At the HSE06+D3(BJ) level, C6H14O5 [C2] shows an electron effective mass m* of 2.73 mₑ.
At the HSE06 level, LuSc₃C₃ [Cc] shows an electron effective mass m* of 0.24 mₑ.
At the PBEsol level, SrMg5Te6 [C2/m] shows an electron effective mass m* of 0.28 mₑ.
According to LDA, TiSiC2 [P63mc] (-0.75% uniaxial strain along [11-20]) has an electron effective mass m* of 0.65 mₑ.